DFT-PBEsol predicts that V impurity at the coincidence-matched Cu(111)/Ta(110) (bcc) heterointerface (0.78 nm² of interface per solute atom, supercell with 14:10 surface cells, rotation angle 10.2°, in-plane strains in Ta of 3.1% and -2.7%) (remark: the same calculation in r2SCAN missed its lab check; an idealized interface, with no sites tried inside the Ta; the conductor would break within itself first) has a Rice-Wang change in the work of separation per solute atom (negative if embrittling) (solute on the Ta fracture surface) of 0.84 eV.
r²SCAN+rVV10 predicts that a 2-atom Fe cluster on α-cristobalite SiO$_2$(101) at 4.9 F nm⁻² (energetically preferred 3D or upright adsorption geometry) (remark: the heaped form may be barely stable, or a saddle) has a shortest Fe-Fe distance within the cluster of 2.24 Å, a shortest distance to a surface F atom of 3.33 Å, a net Bader charge on the cluster of 0.08 e, a net Hirshfeld spin moment on the cluster of 7.8 μB and an adhesion energy against the free cluster frozen in this shape (positive if bound) of 0.20 eV.
HISS gives a Cd$_\text{Zr}$ center in m-ZrO$_2$ (net spin moment: 1 μB for charge -1, 0 μB for charge -2) (remark: one charge is never the lowest (negative U); the host also self-traps holes; from an extrapolated curve; such barriers missed their lab check, and real ones can be far lower) a classical capture barrier from the configuration-coordinate curves (hole capture at charge -2) of 0.03 eV.
PBEsol (partly with r²SCAN force constants) + T-matrix and Boltzmann transport gives a Pb$_\text{Si}$ center in β-Si$_3$N$_4$ (defect charge q = 0, n$_{def}$ = 1 × 10^20 cm^-3, orientation-averaged) (remark: the same calculation in r2SCAN missed its lab check; this method makes the pure crystal's conductivity far too high) a lattice thermal conductivity at 200 K of 53.5 W/(m K), a lattice thermal conductivity at 400 K of 39.3 W/(m K) and a lattice thermal conductivity at 600 K of 30.7 W/(m K).
HSE06 on r²SCAN geometries gives an O atom (bonded to 1 In, 1 Ga and 1 Zn at 1.86 to 2.13 Å) in amorphous In-Ga-Zn oxide (In:Ga:Zn = 1:3:2) (defect-free, quenched sample 6) (remark: such values missed their lab check; a learned potential made the glass; the sign means little, as η is near 1) a quadrupole coupling C_Q of ¹⁷O of 4.53 MHz.
r²SCAN+rVV10 gives the band of the bend of OH bonded to two Hf (the 2nd highest in wavenumber of 5 such; 4 modes per cell) at the reacting site before the step O-H* + HfCl4 → O-HfCl3* + HCl on hydroxyl-covered monoclinic HfO$_2$(001) with 7.6 bridged OH groups per nm² (1.1 nm² surface cell) (remark: such values missed their lab check in r2SCAN+rVV10) a harmonic wavenumber of the band's lowest mode of 720 cm-1 and a harmonic wavenumber of the band's highest mode of 732 cm-1.
DFT-r2SCAN predicts that Bi on Ge's site next to S on Ge's site in diamond-cubic Ge (Fd-3m) (at the measured lattice, charge -1, Cs symmetry, local vibrational mode: the 2nd highest of 2) (remark: less sure, as it changed much with one k-point) has a harmonic wavenumber of 302 cm-1 and a harmonic wavenumber (³⁴S in place of ³²S at the defect's S) of 301 cm-1.
r²SCAN+rVV10 on rev-vdW-DF2 geometries predicts that an ordered monolayer of the carboxylic acid C7H6O2 (R-COOH → RCOO* + ½ H2, R = phenyl) on bare Cu(110) (3.72 molecules per nm², 1 per cell) (remark: not checked against measurements) has a work function of the uncoated surface of 4.55 eV.
harmonic transition-state theory on RPBE//rev-vdW-DF2 predicts that the reaction IrO(CH2CHCH2)* → Ir(CH2CHCH2)* + O* on Ir(100) has a log10 of the forward rate constant in s⁻¹ (200 °C) of 6.2, a log10 of the forward rate constant in s⁻¹ (300 °C) of 7.4, a log10 of the forward rate constant in s⁻¹ (400 °C) of 8.2 and a log10 of the backward rate constant in s⁻¹ (300 °C, per site at unit coverages) of 7.0.
DD-r²SCAN gives As on Si's site next to Pt on Si's site in diamond cubic Si (Fd-3m) (net spin 0 μB at charge +1 and 1 μB at charge 0) (remark: such values missed their lab check) a vertical emission energy if radiative (electron capture at charge +1) of 0.47 eV, a vertical photoionization energy (electron release from charge 0) of 0.71 eV, a vertical emission energy if radiative (hole capture at charge 0) of 0.44 eV and a vertical photoionization energy (hole release from charge +1) of 0.68 eV.
DFT-r2SCAN predicts that manganese diffusing by the vacancy mechanism in IrAl (Pm$\bar{3}$m) (on the Al sublattice, in a pair with one Al vacancy) (remark: this method missed its lab check; the ideal crystal is unstable in this method) has an activation energy of diffusion at a fixed vacancy concentration of 3.16 eV.
DFT-r2SCAN predicts that a Ti$_\text{B}$ center in c-BAs (net spin moment: 0 μB for charge +1, 1 μB for charge 0, metastable defect configuration for charge 0) (remark: it has rearranged away from the named sites; this method missed its lab check) has a transition level above valence band (+1/0) of 0.62 eV and a transition level below conduction band (+1/0) of 0.75 eV.
RPBE at r²SCAN's lattice gives B on Ga's site next to O on N's site in wurtzite GaN (P63mc) (charge +1, Cs symmetry, local vibrational mode: the 3rd highest of 10, mostly of atoms other than the defect's B and O) a harmonic wavenumber of 801 cm-1.
transition-state theory on PBEsol with r²SCAN+rVV10's prefactor predicts that Al_1 on Mo(211) (remark: the same calculation in r2SCAN+rVV10 missed its lab check on barriers) has a rate per path of hopping in the second easiest direction (25 °C) of 1.1e-18 s⁻¹, a rate per path of hopping in the second easiest direction (100 °C) of 1.7e-12 s⁻¹, a rate per path of hopping in the second easiest direction (250 °C) of 2.1e-05 s⁻¹ and a rate per path of hopping in the second easiest direction (400 °C) of 0.18 s⁻¹.
LC-ωPBE-D3(BJ)/SMD//B3LYP-D4 gives the aqueous cleavage of the Si-O bond of Si(OH)3-OB(OH)3⁻ (a cluster model of borosilicate glass) by HF with H3PO4 (3 additional explicit water molecules, 1 M preassociated etchant, associative pathway) (remark: this method missed its lab check) a Gibbs energy of the reactant complex relative to the separated reactants (25 °C) of -30.5 kJ/mol, a Gibbs energy of the first transition state relative to the separated reactants (Si-F forms, 25 °C) of 29.5 kJ/mol, a Gibbs energy of the first intermediate relative to the separated reactants (adduct, 25 °C) of 8.8 kJ/mol, a Gibbs energy of the second intermediate relative to the separated reactants (adduct, 25 °C) of -6.4 kJ/mol, a Gibbs energy of the third transition state relative to the separated reactants (Si-O breaks, 25 °C) of 3.7 kJ/mol and a Gibbs energy of the product complex relative to the separated reactants (25 °C) of -20.9 kJ/mol.
r²SCAN-D4 on a saddle from the learned potential OrbMol-v2 predicts that the gas-phase reaction Mo(N(CH3)2)4 + cyclo[NHSiH2NHSiH2] → Mo(NHSiH2NHSiH2N(CH3)2)(N(CH3)2)3 (second reactant: a molecular model of a silazane ring of two Si; surface modeled: silicon nitride) (remark: not checked against measurements; DFT didn't confirm this saddle; a structure keeps a stray imaginary mode) has a transition-state electronic energy relative to the separated reactants (singlet path, step 2 of 2) of -46.0 kJ/mol.
LAK ΔSCF on r²SCAN geometries gives an O atom (neighbours Ga at 1.80 Å (which has 4 O), Ga at 1.89 Å (4 O), Zn at 2.14 Å (5 O)) in amorphous In-Ga-Zn oxide (In:Ga:Zn = 2:3:1) (defect-free, quenched sample 7) (remark: not checked against measurements; a learned potential made the glass) a core-level O 1s binding-energy shift (relative to its element's mean in the defect-free film) of -0.44 eV.
RPBE at r²SCAN's lattice predicts that a Cl$_\text{C}$-V$_\text{C}$ pair in 4H-SiC (4H polytype, charge +2, C1 symmetry, atom: the defect's Cl, with 4 Si as neighbours) has a single-atom (Einstein) wavenumber (stiffest axis, with all other atoms held) of 299 cm-1.
binary-encounter-Bethe (BEB) theory on Hartree-Fock orbitals with an ωB97M-V threshold gives gaseous GeCl(NH2)2 (name: diamidochlorogermanium) (remark: this method missed its lab check) a peak total electron-impact ionization cross section of 11.3 Å².
DFT-HSE06 predicts that substitutional Ga on the Si site near the interface of Si$_3$N$_4$ on the polar faces of Al$_{0.25}$Ga$_{0.75}$N (within amorphous Si$_3$N$_4$, 1.7 Å from interface 1 (Al$_{0.25}$Ga$_{0.75}$N (0001), metal face, against Si$_3$N$_4$), 4 N neighbours at the site) (remark: one site in one model; shallow levels aren't counted) has a stable charge with the Fermi level at the VBM of Al0.25Ga0.75N of 1 e and a stable charge with the Fermi level at the CBM of Al0.25Ga0.75N of -1 e.
DFT-r2SCAN predicts that an O atom (bonded to 1 In and 2 Ga at 1.86 to 2.19 Å) in amorphous In-Ga-Zn oxide (In:Ga:Zn = 1:2:1) (defect-free, quenched sample 8) (remark: such values missed their lab check; a learned potential made the glass) has a quadrupole coupling C_Q of ¹⁷O of 5.25 MHz and a field-gradient asymmetry η of 0.83.
DFT-r2SCAN gives a free-standing 1.42 nm thick (001) film of Os2Al3 (I4/mmm) (10 atomic layers, both faces Al-terminated and cut 1.26 Å above the next Os layer) (remark: not checked against measurements) an excess energy over the bulk crystal (0 K) of 0.189 eV/atom and an excess energy per nominal surface area (0 K) of 1.57 J/m².
r²SCAN+rVV10 predicts that a CuInP$_2$S$_6$-type monolayer of CuInP$_2$Se$_6$ (ε$_{biaxial}$ = +2%, nonpolar geometry using the polar state's lattice vectors) (remark: not checked against measurements) has an energy relative to the polar form of 173.28 meV per 10-atom cell.
PBEsol on HSE06 geometries predicts that a Fe$_\text{Y}$ center in cubic Y$_2$O$_3$ (Ia$\bar{3}$) (charge -2, spin 3/2, on the Y site with 6 O at a mean 2.28 Å, about C1 symmetry, nucleus: Y with 6 O at 2.23 to 2.35 Å, 3.27 Å from the atom with the most spin) (remark: hardly checked against measurements for such a metal; the isotropic part lacks core polarization) has an isotropic ⁸⁹Y hyperfine coupling a of 4.70 MHz and an axial ⁸⁹Y hyperfine coupling b (A∥ = a + 2b) of 0.18 MHz.
rev-vdW-DF2 predicts that RuCl2(CO)3 adsorbed on Ru(0001) precovered with 11.8 Si per nm² (1.02 nm² cell) (remark: this method missed its lab check on clean surfaces; the surface itself rearranges; an adsorbed state may be short-lived; it may split as it lands; the layer has a lower arrangement that the search missed) has an adsorption energy (negative if bound) of -3.50 eV and a change in adsorption energy from the clean surface (positive if weaker) of 1.33 eV.
harmonic transition-state theory on RPBE//rev-vdW-DF2 predicts that MoO$_2$Br$_2$* → MoO$_2$Br* + Br* on O-precovered, Si-terminated Mo$_3$Si(110) (11.8 O/nm²) (supercell area of 1.35 nm²) (remark: the layer has a lower arrangement that the search missed; the saddle has no imaginary mode on a rigid slab; the surface itself rearranges; the layer rearranges into a higher form than its reference, and a lower one may exist; any barrier to entering the layer is left out) has a log10 of the reaction probability per collision from the gas (300 °C, if the layer doesn't block it) of -11.2.
PBEsol (partly with r²SCAN force constants) + T-matrix predicts that an As$_\text{O}$ center in beta-Ga$_2$O$_3$ (three-coordinate oxygen site adjoining two Ga-centered tetrahedra, defect charge +1) (remark: not checked against measurements; the defect's scattering is probably a little low; a charged defect's resonance can depend on the cell's size) has a lowest resonant phonon-scattering frequency (sharp or broad, from the scattering phase shifts) of 1.8 THz.
PBE0-D3(BJ)//ωB97X-D3(BJ) gives the gas-phase ion-pair formation e⁻ + Zr(GeH3)(NMe2)3 → Zr(NMe2)3⁺ + GeH3⁻ + e⁻ (remark: not checked against measurements) a thermochemical threshold energy at 0 K of 6.45 eV.
PBEsol ΔSCF on r²SCAN+rVV10 geometries predicts that a surface Rh atom (bonded to 9 Rh, and to C of the adsorbate; 0.1 Å above the adsorbate-free surface's top heavy atom) beside reacted RuCp2 (split into C5H5Ru (on Rh) and C5H5 (on Rh)) on uncovered (111) face of rhodium (θ = 1.01 nm⁻²) (remark: its lab check passed, but had no case like this; other products may be lower) has a core-level Rh 3d5/2 binding energy (from the Fermi level, calibrated to one measured line) of 307.03 eV and a core-level Rh 3d5/2 binding-energy shift (relative to the substrate's own line) of -0.19 eV.
harmonic transition-state theory on RPBE//rev-vdW-DF2 gives the elementary step CCCCC* → CCC* + C2* over Al/Cu-terminated η2-CuAl(001) with lattice axes ordered b < c < a (remark: the barrier may be far too high, as the path may not begin at the reactant's lowest pose) a log10 of the forward rate constant in s⁻¹ (200 °C) of -7.6, a log10 of the forward rate constant in s⁻¹ (300 °C) of -4.0, a log10 of the forward rate constant in s⁻¹ (400 °C) of -1.5 and a log10 of the backward rate constant in s⁻¹ (300 °C, per site at unit coverages) of 7.4.
HSEsol gives Y on Ca's site next to a vacancy of Ca in CaF2 (Fm-3m) (in its lowest form at each charge) (remark: the supercell may bias an open shell's anisotropy; not checked against measurements) a slope of the formation energy with tensile biaxial strain in the (001) plane (charge 0, minimum over orientations) of -101 meV/%, a slope of the formation energy with tensile biaxial strain in the (001) plane (charge 0, maximum over orientations) of -18 meV/%, a slope of the formation energy with tensile strain under uniaxial stress along [110] (charge 0, minimum over orientations) of -28 meV/% and a slope of the formation energy with tensile strain under uniaxial stress along [110] (charge 0, maximum over orientations) of -3 meV/%.
DFT-HSE06 predicts that an Y$_\text{Zr}$-V$_\text{O}$ pair in HfZrO$_4$ (Pc) (O site, 1 Hf + 2 Zr neighbours at a mean 2.11 Å, net moment 1 μB at charge +2 and 0 μB at charge +1) has a mass-weighted displacement ΔQ between the charge states (+2/+1) of 3.18 amu^½ Å and a largest displacement of an atom between the charge states (+2/+1) of 0.21 Å.